First-principles data

Compound	Space group	Theory	Result
PbPdTeO6	P-31c	r²SCAN	electron density of states mass 6.4 m_e; effective density of conduction states at 300 K 4e+20 per cm³; distance to the next conduction band 0.01 eV; hole mass 1.0 m_e; hole density of states mass 1.1 m_e; effective density of valence states at 300 K 2.7e+19 per cm³
FeBiY₂O₇	No. 74	r²SCAN+U	electron density of states mass 0.55 m_e; effective density of conduction states at 300 K 1e+19 per cm³; distance to the next conduction band of its spin 1.10 eV; hole mass 2.2 m_e; hole density of states mass 4.0 m_e; effective density of valence states at 300 K 2e+20 per cm³
CeSrNa₂S₄	No. 10	r²SCAN	electron density of states mass 35 m_e; effective density of conduction states at 300 K 5.1e+21 per cm³; distance to the next conduction band 0.00 eV; hole mass 1.8 m_e; hole density of states mass 4.3 m_e; effective density of valence states at 300 K 2.3e+20 per cm³
Cs₂Mo₃O₁₂Te	No. 173	r²SCAN	electron density of states mass 6.4 m_e; effective density of conduction states at 300 K 4e+20 per cm³; distance to the next conduction band 0.00 eV; hole mass 15 m_e; hole density of states mass 11 m_e; effective density of valence states at 300 K 9.1e+20 per cm³
NpFeCa₂O₆	No. 2	r²SCAN+U	electron density of states mass 6.2 m_e; effective density of conduction states at 300 K 3.8e+20 per cm³; distance to the next conduction band of its spin 0.03 eV; distance to the conduction bottom of the other spin 0.11 eV; hole mass 4.8 m_e; hole density of states mass 5.9 m_e
PtNa₂TeO₆	No. 163	r²SCAN	electron density of states mass 3.1 m_e; effective density of conduction states at 300 K 1.3e+20 per cm³; distance to the next conduction band 0.11 eV; hole mass 13 m_e; hole density of states mass 21 m_e; effective density of valence states at 300 K 2.5e+21 per cm³
Ir₂Y₅O₁₂	No. 12	r²SCAN	electron density of states mass 14 m_e; effective density of conduction states at 300 K 1.3e+21 per cm³; distance to the next conduction band of its spin 0.02 eV; hole mass 5.9 m_e; hole density of states mass 9.3 m_e; effective density of valence states at 300 K 7.1e+20 per cm³
lead iodate (Pb(IO₃)₂)	No. 60	r²SCAN+rVV10	electron density of states mass 0.62 m_e; effective density of conduction states at 300 K 1.2e+19 per cm³; distance to the next conduction band 0.03 eV; hole mass 2.5 m_e; hole density of states mass 4.9 m_e; effective density of valence states at 300 K 2.7e+20 per cm³
KRbCl₆	No. 10	r²SCAN+rVV10	electron density of states mass 4.8 m_e; effective density of conduction states at 300 K 2.6e+20 per cm³; distance to the next conduction band 0.09 eV; hole mass 4.1 m_e; hole density of states mass 8.3 m_e; effective density of valence states at 300 K 6e+20 per cm³
Pu₃CrK₄S₈	No. 166	r²SCAN+rVV10	electron density of states mass 2.0 m_e; effective density of conduction states at 300 K 7e+19 per cm³; distance to the next conduction band of its spin 0.23 eV; distance to the conduction bottom of the other spin 1.05 eV; hole density of states mass 16 m_e; effective density of valence states at 300 K 1.6e+21 per cm³
AlLaGe₂O₇	No. 14	r²SCAN	electron density of states mass 0.43 m_e; effective density of conduction states at 300 K 7e+18 per cm³; distance to the next conduction band 1.09 eV; hole mass 3.0 m_e; hole density of states mass 4.0 m_e; effective density of valence states at 300 K 2e+20 per cm³
Rb2SiOSe2	C2/m	r²SCAN+rVV10	electron density of states mass 0.36 m_e; effective density of conduction states at 300 K 5.3e+18 per cm³; distance to the next conduction band 1.21 eV; hole mass 4.0 m_e; hole density of states mass 5.5 m_e; effective density of valence states at 300 K 3.3e+20 per cm³
C₁₁H₁₅N₅O₂	No. 2	r²SCAN+rVV10	electron density of states mass 13 m_e; effective density of conduction states at 300 K 1.2e+21 per cm³; distance to the next conduction band 0.00 eV; hole mass 5.1 m_e; hole density of states mass 5.4 m_e; effective density of valence states at 300 K 3.2e+20 per cm³
AgO₂F₂	No. 12	r²SCAN+rVV10	electron density of states mass 11 m_e; effective density of conduction states at 300 K 9.7e+20 per cm³; distance to the next conduction band of its spin 1.91 eV; hole mass 5.5 m_e; hole density of states mass 8.5 m_e; effective density of valence states at 300 K 6.2e+20 per cm³
AgHf2(PO4)3	R-3c	r²SCAN	electron density of states mass 0.76 m_e; effective density of conduction states at 300 K 1.7e+19 per cm³; distance to the next conduction band 0.67 eV; hole mass 4.4 m_e; hole density of states mass 7.4 m_e; effective density of valence states at 300 K 5.1e+20 per cm³
RuZn₂Na₃O₆	No. 12	r²SCAN	electron density of states mass 9.4 m_e; effective density of conduction states at 300 K 7.2e+20 per cm³; distance to the next conduction band of its spin 0.13 eV; hole mass 3.6 m_e; hole density of states mass 8.1 m_e; effective density of valence states at 300 K 5.7e+20 per cm³
La₂BaO₄	No. 15	r²SCAN	electron density of states mass 0.58 m_e; effective density of conduction states at 300 K 1.1e+19 per cm³; distance to the next conduction band 0.11 eV; hole mass 3.3 m_e; hole density of states mass 6.6 m_e; effective density of valence states at 300 K 4.2e+20 per cm³
PdCs₂I₂Cl₂	No. 25	r²SCAN+rVV10	electron density of states mass 1.6 m_e; effective density of conduction states at 300 K 4.9e+19 per cm³; distance to the next conduction band 3.50 eV; hole mass 3.5 m_e; hole density of states mass 6.5 m_e; effective density of valence states at 300 K 4.2e+20 per cm³
CaV4O10	Pmm2	r²SCAN+U	electron density of states mass 7.9 m_e; effective density of conduction states at 300 K 5.6e+20 per cm³; distance to the next conduction band of its spin 0.42 eV; hole mass 10 m_e; hole density of states mass 9.1 m_e; effective density of valence states at 300 K 6.9e+20 per cm³
OsNaF₆	No. 225	r²SCAN	electron density of states mass 12 m_e; effective density of conduction states at 300 K 1e+21 per cm³; distance to the next conduction band of its spin 0.00 eV; hole mass 8.7 m_e; hole density of states mass 8.8 m_e; effective density of valence states at 300 K 6.5e+20 per cm³
Ga₄MnZnSe₈	No. 5	r²SCAN+rVV10	electron density of states mass 0.21 m_e; effective density of conduction states at 300 K 2.4e+18 per cm³; distance to the next conduction band of its spin 0.45 eV; hole mass 2.2 m_e; hole density of states mass 4.4 m_e; effective density of valence states at 300 K 2.3e+20 per cm³
VHBrCl₆	No. 1	r²SCAN+rVV10	electron density of states mass 13 m_e; effective density of conduction states at 300 K 1.2e+21 per cm³; distance to the next conduction band of its spin 0.00 eV; hole mass 3.3 m_e; hole density of states mass 7.4 m_e; effective density of valence states at 300 K 5.1e+20 per cm³
BaCu2ZrS4	I222	r²SCAN	electron density of states mass 1.5 m_e; effective density of conduction states at 300 K 4.7e+19 per cm³; distance to the next conduction band 0.22 eV; hole mass 0.70 m_e; hole density of states mass 0.77 m_e; effective density of valence states at 300 K 1.7e+19 per cm³
AuAsO₂	No. 5	r²SCAN+rVV10	electron density of states mass 0.56 m_e; effective density of conduction states at 300 K 1e+19 per cm³; distance to the next conduction band 1.98 eV; hole mass 0.34 m_e; hole density of states mass 0.99 m_e; effective density of valence states at 300 K 2.5e+19 per cm³